Simulation summary

Compound	Case	Functional	Remark	Log10 of the uptake rate on hydroxylated Si over that on HfO2 (250 °C)
Si(100)-(2×1), with one OH and one H on each dimer, and every OH on the same side of the row versus amorphous HfO2 with 6.7 OH per nm²	initial uptake of MoO2Cl2 after the inhibitor (dimethylamino)trimethylsilane (100 Pa; a full layer wherever it stays), 10 Pa precursor partial pressure	transition-state theory on rev-vdW-DF2//r²SCAN+rVV10 (no better than guessing on published processes)	this method missed its lab check on sticking probabilities; first steps on ideal surfaces, not a film's selectivity; one patch of a glass that a learned potential made; this approach missed its lab check on selectivity; uptake on hydroxylated Si may be too low	-20.9